1. monoclinic Mn1 O2 Se2 Sr2 Zn1 in Cm, monoclinic: PET-OMat-S (machine-learned potential) bulk modulus K 55 GPa